Computed values

Task: estimate the r²SCAN result for substitutional Pt on the Al site in sapphire (Al2O3) (net spin 1 μB at charge -2 and 0 μB at charge -3) (remark: one charge is never the lowest (negative U); such values missed their lab check).
Answer: Franck–Condon shift dFC in charge state -2, from the geometry of charge state -3 1.52 eV, Huang-Rhys parameter for charge state -2, from the relaxed geometry of charge state -3 54, effective phonon frequency ħΩ for charge state -2 in the -2/-3 configuration coordinate diagram 23 meV, Franck–Condon shift dFC in charge state -3, from the geometry of charge state -2 1.60 eV, Huang-Rhys parameter for charge state -3, from the relaxed geometry of charge state -2 49 and effective phonon frequency ħΩ for charge state -3 in the -2/-3 configuration coordinate diagram 26 meV

Task: estimate the GGA-PBEsol result for the band of the Ru-C stretch of C bonded to O and Ru (one mode per cell) at the reacting site before the step W(CO)5* → W(CO)4* + CO* (earlier: W(CO)6 dissociates at its bond to CO) on clean Ru(0001) (1.0 nm² cell) (remark: such values missed their lab check in r2SCAN+rVV10).
Answer: harm. freq. 491 cm-1

Q: What does HSE give for F on O's site next to a vacancy of Ga in β-Ga2O3 (C2/m) (on the Ga site with 4 O neighbours at a mean 1.84 Å and the O site with 3 Ga neighbours at a mean 1.91 Å, net spin 1 μB at charge -1 and 0 μB at charge -2, in a metastable form at charge -2) (remark: the host also self-traps holes; such barriers missed their lab check, and real ones can be far lower)?
A: The hole capture barrier from Marcus theory (initial charge state -2) is 0.18 eV.

Task: estimate the r²SCAN+rVV10 result for a 2-atom Mn cluster on a free monolayer of MoS2, with one top S in 16 missing (lowest form found, unreacted with the surface) (remark: this method missed its lab check; the flat form isn't level).
Answer: per-atom atomisation energy of the adsorbed cluster into gas-phase atoms, leaving the clean slab 2.63 eV

Q: What does r²SCAN give for substitutional Fe on the Ti site in rhombohedral BaTiO3 (R3m, rhombohedral)?
A: The nearest-neighbour Fe–O distance, charge state -2 is 2.09 Å and the displacement of Fe from the lattice site in charge state -2 is 0.12 Å.

Task: estimate the r²SCAN+rVV10//rev-vdW-DF2 result for TaCl5 adsorbed on the Al-terminated Al3Ta(110) surface pre-covered by 7.2 Cl nm⁻² (1.4 nm² cell) (remark: the same calculation in rev-vdW-DF2 missed its lab check on clean surfaces; the surface itself rearranges; the layer rearranges into a lower form than its reference; may include a further rebuilding of the surface; it binds differently on the clean surface).
Answer: coverage-induced change in adsorption energy from the clean surface (positive if weaker) 1.87 eV

Task: estimate the PBEsol ΔSCF on r²SCAN+rVV10 geometries result for a C atom (in C9H27N3Sn; bonded to 3 H and N; one of 6 alike) of reacted Sn(iPr)(NMe2)3 (turned into C9H27N3Sn (with H2 from the slab, on O)) on α-cristobalite SiO2(101) with 4.9 single silanols per nm² (coverage 0.61 per nm²) (remark: not checked against measurements; other products may be lower).
Answer: core-level C 1s binding-energy shift (relative to C bonded to 3 H and N in gaseous Sn(iPr)(NMe2)3) 0.92 eV

Task: estimate the PW6B95-D3(BJ)//ωB97X-D3(BJ) result for the gas-phase protolysis VOCl3 + (CH3)2NNH2 → VO(CH3N(CH3)NH)Cl2 + HCl (remark: the same calculation in ωB97M-V missed its lab check on transition metals' reaction enthalpies).
Answer: ΔH of reaction at 298 K -34.6 kJ/mol

Task: estimate the r²SCAN result for an interstitial H atom neighboring substitutional Mg on the In site in zinc-blende InP (charge 0, C3v symmetry, local vibrational mode: the 5th highest of 8, mostly of atoms other than the defect's H and Mg, in a phonon gap) (remark: the cell may be too small).
Answer: kinetic energy fraction of the mode localised on the largest contributor of the 3 P neighbours at 2.46 Å from the defect Mg 0.27, mode KE fraction on one P at 2.46 Å from defect Mg (2nd highest of 3 values) 0.24, 3rd largest fractional contribution to the mode kinetic energy among the 3 P neighbors 2.46 Å away from the Mg of the defect 0.23, modal KE fraction (nearby In, higher value of 2) 0.03 and fraction of the mode's kinetic energy on a nearby In atom (smaller contribution of 2 such atoms) 0.03

Q: What does r²SCAN+rVV10 give for yttrium-doped zinc blende AlN, 16.7 at.% on the cation sublattice (stress-free, one quasi-random Al40Y8N48 cell) (remark: not checked against measurements)?
A: The energy referenced to the wurtzite polymorph is 137.8 meV per formula unit.

Q: What does TASK on r²SCAN+rVV10 geometries give for 2H-MoTe2 (P63/mmc) with Nb on 2% of the Mo sites (2.6×10²⁰ cm⁻³) (bulk layered crystal, periodic array of neutral dopants, at the undoped r2SCAN+rVV10 lattice, no spin-orbit coupling) (remark: not checked against measurements)?
A: The doping-induced valence band edge shift (aligned at the host cores) is 0.033 eV, the valence-band-edge spectral weight after doping is 96 %, the atom-projected weight of Nb at the valence band edge EV is 2.5 %, the doping-induced conduction band edge shift (aligned at the host cores) is 0.012 eV, the remaining spectral weight at the bottom of the conduction band is 99 % and the CBM weight on Nb is 0.4 %.

Q: What does r²SCAN give for the recoil ejection of GeCl from the surface of Si0.5Ge0.5(100)-2×1:H (one per dimer atom) after H→Cl exchange at 4.9 per nm² (kick along the outward normal to the group GeCl as a whole, which has 2 Ge-Ge and 1 Ge-Si bonds to the surface and whose Ge lies 2.06 Å below the highest atom, 1.22 nm² cell at 0 K) (remark: not checked against measurements)?
A: The neutral GeCl removal energy at frozen geometry is 5.09 eV.

Q: What does r²SCAN on HSE06 geometries give for substitutional Y on the Ge site neighboring substitutional P on the Ge site in α-quartz GeO2 (charge +1, spin 1/2, about C1 symmetry, nucleus: Y with 6 O at 2.04 to 3.00 Å, part of the defect, 2.48 Å from the atom with the most spin) (remark: a lower, rearranged state exists)?
A: The Voronoi atomic spin population ρ is -0.009 electrons.

Task: estimate the r²SCAN+rVV10//rev-vdW-DF2 result for OOH on Mo(110) with 3.6 preadsorbed PF3 per nm² (1.12 nm² cell) (remark: the same calculation in rev-vdW-DF2 missed its lab check on clean surfaces; only a state on top of the layer, and a chemisorbed one may have been missed).
Answer: formation energy ΔEf with respect to gaseous H2O and H2 4.87 eV

Q: What does DD-PBE0 on r²SCAN geometries give for Ir interstitial in a-ZrO2 (charge -1, Fermi level at mid-gap, mean over cells' lowest sites) (remark: not checked against measurements; a learned potential made the glass)?
A: The dissolution energy with respect to a free Ir atom is -2.49 eV.

Q: What does GGA-PBEsol give for the band of the symmetric Si-C stretch of CH bonded to three Si (mixed with the Si-P stretch of PH2 bonded to Si; one mode per cell) at the reacting site after the step PH3(g) → PH2* + H* (at the two atoms of one dimer (bare Si and bare C)) on (2×1) reconstruction of clean Si(001) (2.4 nm² cell) (remark: not checked against measurements; the product may have lower forms; less sure, as it couples to atoms that were held; rough, from few k-points)?
A: The integrated IR absorption intensity per cell, summed over both in-plane polarisations is 34 km/mol.

Task: estimate the r²SCAN result for a Ga atom (with a share of the trapped electrons; neighbours O at 1.92, 1.94 and 1.95 Å; nearest metal Ga at 2.68 Å; 1.64 Å from the defect) at an O vacancy (charge 0; the missing O was bonded to 3 Ga; nearest metals Ga at 1.5 Å, Ga at 1.6 Å, Ga at 2.6 Å, In at 3.1 Å and Ga at 3.4 Å) in amorphous In-Ga-O with In:Ga = 1:2 (remark: not checked against measurements; a learned potential made the glass; with the core hole its sign may differ).
Answer: Ga 1s binding energy shift in the initial-state approximation, relative to the Ga mean in the pristine film -0.20 eV and Ga 1s BE shift (initial state only, same atom, defective minus pristine) -0.27 eV

Q: What does r²SCAN give for substitutional Sn neighboring substitutional S in diamond-cubic Ge (net spin 1 μB at charge +1 and 0 μB at charge 0) (remark: it has rearranged away from the named sites; this method missed its lab check)?
A: The (+1/0) thermodynamic transition level above the valence band edge is 0.35 eV and the (+1/0) thermodynamic transition level below the conduction band edge is 0.10 eV.

Q: What does HSE06 (relaxed in HSE06) give for a-InGaZnO (In:Ga:Zn = 2:1:1) with one O atom replaced by Cl (at an O site originally bonded to Ga at 1.83 Å, Ga at 1.84 Å, Zn at 2.03 Å) (remark: a learned potential made the glass; not checked against measurements; one site in one model)?
A: The reaction energy for filling the oxygen vacancy with ½Cl2 (charge state +2 → +1, Fermi level at the CBM, negative if favorable) is -0.85 eV.

Task: estimate the PBEsol on r²SCAN+rVV10 geometries result for a shorted capacitor of polar (Pca21) HfO2 (111) between Ru(0001) electrodes (6 cation planes thick, hcp Ru strained to fit the film, abrupt single-domain model, polarization counted from cubic fluorite, polarized from bottom to top, with one O vacancy just under cation plane 3 from the bottom (by its place in the cubic fluorite), on a site that is threefold in the bulk, one per 45 Å², neutral cell) (remark: not checked against measurements).
Answer: uncorrected energy cost of creating a vacancy, taking O2 at 0 K as the reference state 6.27 eV

Q: What does GGA-PBEsol give for Zn_Rh at the Σ3 (112)[1-10] STGB in CsCl-type RhAl (one solute atom per 0.87 nm²) (remark: not checked against measurements)?
A: The lowest segregation energy, referenced to a substitutional site in bulk RhAl (negative values favour segregation) is -1.03 eV.

Task: estimate the r²SCAN+rVV10 result for (Al, F) co-substituted perovskite SrZrO3 (1 Al on Zr sites and 1 F on O sites per 8 formula units) (lowest arrangement found, stress-free, space group P1) (remark: not checked against measurements).
Answer: effective co-ordination number of zirconium 5.9, maximum Zr displacement from the ideal position 0.16 Å, average length of the bonds to aluminum 1.948 Å, length of the shortest bond to any aluminum atom 1.874 Å, effective co-ordination number of aluminum 5.8 and maximum Al displacement from the ideal position 0.10 Å

Task: estimate the TASK result for interstitial H in the near-interface region of a pseudomorphic Al0.25Ga0.75As/GaAs(001) heterostructure (2.8 Å into the Al0.25Ga0.75As from interface 1, bonded to 1 As + 1 Ga at charge +1, bonded to 1 Al at charge -1) (remark: one site in one model; its depth differs with its charge; the same calculation in HSE06 missed its lab check).
Answer: thermodynamic charge transition level ε(+1/-1) referenced to the GaAs valence band maximum 0.62 eV

Task: estimate the transition-state theory on r²SCAN+rVV10 result for the reaction La-O + CH3OH → La-OCH3 + H-O of one molecule with one La-O bond in amorphous La2Si2O7 network (at one 2.74 Å bond picked as typical, with the attacked La bonded to 7 O, and the leaving O to 4 La at angles of 94°, 105° and 133° to the bond) (remark: not checked against measurements; a learned potential made the glass; other bonds change too; no tunnelling or back reaction).
Answer: decadic logarithm of the kinetic prefactor in s⁻¹ with the zero-point vibrational term at 25 °C 12.8, decadic logarithm of the kinetic prefactor in s⁻¹ with the zero-point vibrational term at 400 °C 13.1 and decadic logarithm of the kinetic prefactor in s⁻¹ with the zero-point vibrational term at 900 °C 13.2

Q: What does rev-vdW-DF2 give for an ordered monolayer of the phosphonic acid C6H7O3P (R-PO(OH)2 → RPO3* + H2, R = phenyl) on bare Au(111) (3.43 molecules per nm², 1 per cell) (remark: without the herringbone reconstruction)?
A: The average number of bonds between adsorbate and surface, Nb is 3 per molecule and the average O–Au bond length (molecule–surface) is 2.16 Å.

Q: What does r²SCAN on r²SCAN+rVV10 geometries give for MoSe2 (2H polytype, P63/mmc) containing 6.7×10²⁰ I atoms per cm³ on 2.08% of its Se lattice sites (bulk layered crystal, periodic array of neutral dopants, at the undoped r2SCAN+rVV10 lattice, no spin-orbit coupling) (remark: not checked against measurements)?
A: The CBM weight on I is 2.6 % and the energy of the minority-spin conduction band edge relative to the majority-spin edge is 0.008 eV.

Q: What does LAK on r²SCAN geometries give for cadmium-doped InSb (F-43m) with a dopant concentration of 2.3×10²⁰ atoms/cm³ (1.56% of the indium replaced) (periodic array of neutral dopants, at the undoped r2SCAN+rVV10 lattice, no spin-orbit coupling) (remark: not checked against measurements)?
A: The doping-induced valence band edge shift (aligned at the host cores) is 0.040 eV, the valence-band-edge spectral weight after doping is 98 %, the atom-projected weight of Cd at the valence band edge EV is 0.9 %, the doping-induced conduction band edge shift (aligned at the host cores) is 0.030 eV, the remaining spectral weight at the bottom of the conduction band is 99 % and the CBM weight on Cd is 0.4 %.

Task: estimate the harmonic transition-state theory on optB88-vdW//rev-vdW-DF2 result for the surface reaction CH2CH(ads) + O(ads) → C2H2(ads) + OH(ads) on Rh(100) (remark: the same calculation in rev-vdW-DF2 missed its lab check on barriers; a lower path, on which other bonds change too, may exist).
Answer: 200 °C forward rate constant per site at unit coverages, log10(k/s⁻¹) 0.9, 300 °C forward rate constant per site at unit coverages, log10(k/s⁻¹) 3.0, 400 °C forward rate constant per site at unit coverages, log10(k/s⁻¹) 4.5 and base-10 logarithm of the per-site reverse rate constant in s⁻¹ at 300 °C and unit coverages -2.2

Q: What does DD-r²SCAN give for substitutional Hf on the Si site neighboring substitutional Ge on the Si site in beta-Si3N4 (in its lowest form at each charge) (remark: the pair may not be bound; not checked against measurements)?
A: The relaxation volume of the defect with charge 0 is 15.9 Å^3, the dE_f/dε for biaxial strain in the (001) plane, tension positive, q = 0 is -349 meV/%, the minimum ∂E_form/∂ε over orientations, uniaxial tension along [100] with lateral relaxation, charge state 0 is -156 meV/% and the highest slope of formation energy vs. tensile strain among defect orientations, uniaxial stress along [100], charge 0 is -72 meV/%.

Q: What does RPBE give for a threefold-coordinated Ge with a dangling bond, bonded to two Ge and one Si, near the interface of SiO2 on strain-relaxed Si0.25Ge0.75(001) (0.5 Å into the Si0.25Ge0.75 from interface 2, total charge 0, reaction: Ge• + NH3 → Ge-NH2 + H) (remark: one path at one site in one model; the bonds that change differ from those named; the released atom ends up bonded, not free; not checked against measurements)?
A: The ETS − EFS is 0.26 eV.

Q: What does rev-vdW-DF2 give for the band of the bend of OH bonded to two Hf (the highest in wavenumber of 5 such; one mode per cell) at the reacting site before the step O-H* + RuCp2 → O-Ru(C5H5)* + CpH on hydroxylated monoclinic HfO2(-111), with 2.3 terminal OH and 2.3 bridging OH per nm² (1.3 nm² cell) (remark: not checked against measurements)?
A: The out-of-plane IR intensity per cell is 0.3 km/mol.

Q: What does LAK on r²SCAN geometries give for a Ga atom (bonded to 4 O at 1.83 to 1.89 Å) in amorphous indium gallium zinc oxide with an atomic ratio of In:Ga:Zn = 4:1:1 (defect-free, quenched sample 5) (remark: such values missed their lab check; a learned potential made the glass; the sign means little, as η is near 1)?
A: The NQCC C_Q for Ga-71 is 7.5 MHz.